formula, system, method, remark, nuclear quadrupole coupling constant C_Q of ¹⁷O [MHz]
amorphous InGaZnO4 with a low mass density of 5.24 g cm⁻³, "O atom (bonded to 2 Ga and 1 Zn; 2.96 Å from the defect) at an O vacancy holding two H (charge +2; as one H on metal and a hydroxyl; the missing O was bonded to 2 Ga and 2 Zn; nearest metals Ga at 1.8 Å, Ga at 1.9 Å, Zn at 2.6 Å, Zn at 3.4 Å and Zn at 3.6 Å)", HSE06 on r²SCAN geometries, such values missed their lab check; a learned potential made the glass; includes a lasting rearrangement of the glass, 5.42